Pt2PdAsTe (space group P2_1/m) by SG4 => cell volume per atom 18.6 Å^3/atom
Cd2AgCu3Si2S8 (space group C2) by PBEsol => cell volume per atom 19.3 Å^3/atom
GaZnU (space group P6_3/mmc) by TM => cell volume per atom 17.7 Å^3/atom
RbKNaSb (space group P-3m1) by SCAN => cell volume per atom 39.2 Å^3/atom